Computed values

When gaseous Sc(OH)3 is calculated with ωB97X-D3(BJ) (remark: a structure keeps a stray imaginary mode), the dipole moment μ is 0.06 D. When a single Nb_Rh defect on a site 2.2 Å under the stepped (211) surface of Rh is calculated with rev-vdW-DF2, the perpendicular height of niobium measured from the outermost atoms of the clean surface is -2.14 Å, the shift of Nb from its lattice site is 0.10 Å, the distance between Nb and the closest Rh atom is 2.57 Å, the Nb Bader charge is 1.42 e and the max. host atom displacement is 0.06 Å. We ran r2SCAN + one-dimensional multiphonon theory with HSE06 coupling on the complex formed by a Te atom occupying an As lattice site and a vacancy on the Ga sublattice in gallium monoarsenide (GaAs) (μ$_{tot}$(q = 0) = 2 μB, μ$_{tot}$(q = -1) = 1 μB) (remark: the carrier changes its orbital on the way; depends on the cell's size; from an extrapolated curve; such values missed their lab check badly, and real capture can be far faster) and found that its direct MPE hole capture cross section at room temperature (initial charge -1) is 6.9e-14 cm². When near-interface O vacancy in HfSiO$_4$/Si(001) (0.4 Å into the amorphous HfSiO4 from interface 1, the upper (001) face of Si against HfSiO4, total charge 0, reaction: the O vacancy + H2 → 2 H on its cations) is calculated with r2SCAN meta-GGA (remark: one path at one site in one model; not checked against measurements), the E$_{IS}$ relative to neutral site + H$_2$(g) is 0.47 eV, the E$_{TS}$ − E(site⁰) − E(H$_2$, gas) is 1.25 eV and the energy change from the isolated neutral site and gaseous H$_2$ to the final state is 0.26 eV. We ran r2SCAN meta-GGA on the complex formed by a Si atom occupying a Hf lattice site and the O self-interstitial in hafnium(IV) oxide (HfO$_2$) [Pca2$_1$, no. 29] (charge +2, at a 3-fold site of O, C1 symmetry, local vibrational mode: the 2nd highest of 4) (remark: its lab check passed, but had no case like this) and found that its harmonic vibrational wavenumber is 889 cm⁻¹, its wavenumber ν̃ in the harmonic approximation (Si-30 replacing Si-28 on the defect's Si site) is 879 cm⁻¹ and its harmonic vibrational frequency with ¹⁸O substituted for ¹⁶O at an O site 1.66 Å from the defect Si atom is 879 cm⁻¹. We ran B2GP-PLYP-D3(BJ)//ωB97X-D3(BJ) on the gas-phase ion-pair formation e⁻ + Cu(OH)(iPr-amd) → Cu(OH)⁻ + iPr-amd⁺ (rearranged) + e⁻ (iPr-amd: N,N'-diisopropylacetamidinato) (remark: not checked against measurements) and found that its thermochemical threshold at 0 K is 6.80 eV. When the Ag_Ni defect 0.1 Å beneath the Ni/Si-terminated (010) surface of NiSi (b < a < c setting) is calculated with rev-vdW-DF2 (remark: this method missed its lab check on pure metals), the formation energy of substitutional Ag on the Ni site, referenced to solid Ag and ferromagnetic solid Ni is 0.72 eV and the segregation energy E$_{seg}$ with respect to the same type of site at a depth of 5.0 Å (negative if this site is favoured) is -1.59 eV. When the complex formed by a F atom occupying a N lattice site and a Zn atom occupying a Ga lattice site in gallium mononitride (GaN) (charge 0, spin 1/2, about C1 symmetry, nucleus: Ga with 4 N at 1.94 to 1.95 Å, 3.16 Å from the atom with the most spin) is calculated with DD-PBE0 on HSE06 geometries (remark: this charge is never the stable one), the ⁶⁹Ga quadrupole coupling constant is -2.96 MHz and the Voronoi atomic spin population ρ is 0.010 electrons. We ran rev-vdW-DF2 on Ti(CH3)Cl3 adsorbed on Al-terminated Al3Ti(110) precovered with 5.7 C2H5 per nm² (1.4 nm² cell) (remark: this method missed its lab check on clean surfaces; an adsorbed state may be short-lived) and found that its adsorption energy ΔE$_{ads}$ (exothermic negative) is -0.37 eV. We ran r2SCAN-D4/SMD//B3LYP-D4 on H$_3$O⁺-mediated Si–Ge bond hydrolysis in SiH(OH)$_2$–GeH$_3$ (SiGe cluster model) in aqueous solution (direct reaction in 1 M etchant without forming an adduct, 3 extra explicit solvent waters) (remark: this method missed its lab check; probably too high, as the hydronium must stay beside the bond) and found that its Gibbs free energy of association of the separated reactants into the reactant complex at 25 °C is 25.9 kJ/mol, its ΔG$_{TS1}$ vs. isolated reactants (Si-O forms, Si-Ge breaks, H transfer, 25 °C) is 114.6 kJ/mol, its Gibbs free energy of the intermediate (bond cleaved, new group on the central atom) relative to the separated reactants at 25 °C is 86.4 kJ/mol, its free energy at 25 °C of the second activated complex (2 hydrogen transfers) relative to the sum of the individual reactant free energies is 78.6 kJ/mol and its relative free energy of the product complex (PC) at 25 °C, with the sum of the isolated reactants set to zero is -55.2 kJ/mol. We ran r2SCAN+rVV10 on a freestanding ZrO$_2$ membrane with (001) faces and 6 cation layers, derived from the polar oIII polymorph (Pca2_1) (polarization along the c axis, 1×2 cell, 2 added OH⁻ ions on the positive face and 2 added H⁺ ions on the negative face, 1 La_Zr with 1 F_O in the 53 Å² cell, dopants in the outer cation layer of the negative polar surface) (remark: not checked against measurements) and found that its average ECN of La is 4.8, its average bond length d$_{avg}$ at the La site is 2.373 Å, its average Bader charge of La is 2.20 e, its mean cation CN of F is 2, its average bond length d$_{avg}$ at the F site is 2.460 Å and its average Bader charge of F is -0.79 e. When Al(CH3CH(CH2)CH3)2 adsorbed on Al-terminated D023-ZrAl3(110) is calculated with rev-vdW-DF2 (remark: some starts fell apart, so it may be short-lived), the net charge of the adsorbed species by Bader analysis is -0.49 e, the ΔΦ (after minus before adsorption) at one adsorbate per 1.47 nm² is -0.24 eV and the highest adsorbate normal-mode frequency (harmonic approximation) is 3000 cm⁻¹. When vacancy-mediated Cr diffusion in Ru-Al compound Ru$_2$Al$_3$ [I4/mmm, no. 139] (replacing aluminum, with an aluminum-site vacancy as its partner) is calculated with PBEsol on r2SCAN geometries, the Cr magnetic moment at the saddle point is 0.95 Bohr magnetons. We ran r2SCAN+rVV10 on Sc/Cl co-substituted polar orthorhombic ZrO$_2$, Sc at 6.25% of the cation sublattice and Cl at 3.12% of the anion sublattice (0 GPa, one Zr$_{30}$Sc$_2$O$_{62}$Cl$_2$ quasirandom supercell, spatially uniform +P to −P switching, cross-plane oxygen motion through Pbcm) and found that its V‡ per cation site is 33.71 Å^3 and its computed E$_g$ (at the transition state) is 4.3 eV. When Hf$_{0.5}$Zr$_{0.5}$O$_2$ (polar orthorhombic Pca2₁) doped with Sr on 6.25% of the cation sublattice and charge-balanced by vacancies on 3.12% of O sites (biaxially strained (-2%) (001) film, single Hf$_{15}$Zr$_{15}$Sr$_2$O$_{62}$ SQS, coherent polarization reversal, O-crossing path through Pbcm (cation planes traversed)) is calculated with DFT (PBEsol) (remark: not checked against measurements), the switching barrier E$_b$ is 115.9 meV per formula unit, the energy of the switched state relative to the initial state, with the dopant sites unchanged is 0.3 meV per formula unit and the switched charge density along c divided by two (P$_s$) is 61.5 μC/cm². We ran r2SCAN+rVV10//rev-vdW-DF2 on SiH$_4$ on the Si-terminated tetragonal MoSi$_2$(112) surface at an initial F coverage of 9.7 atoms/nm² (supercell area of 1.24 nm²) (remark: the same calculation in rev-vdW-DF2 missed its lab check on clean surfaces; the surface itself rearranges; may include a further rebuilding of the surface) and found that its adsorption energy ΔE$_{ads}$ (exothermic negative) is -0.32 eV and its change in adsorption energy relative to the clean surface (positive = weaker binding) is -0.09 eV.